r2SCAN meta-GGA run on cubic AlPtLi₂ (space group F4̄3m), (110) slab, 6.4 Å thick layer finished: WF = 3.8 eV
HSE12 run on orthorhombic Pd₃Te₂ (space group Ibam), (010) slab, 10.9 Å thick layer finished: calculated energy gap = 0.0 eV